[HSE06+D3(BJ)] InGaTe2 [P3m1], +1.2% biaxial strain in the (0001) plane: volume = 31.6 Å³ per atom
[r2SCAN+rVV10] CaNiRuGe2 [I-4m2, #119]: volume = 16.9 Å³ per atom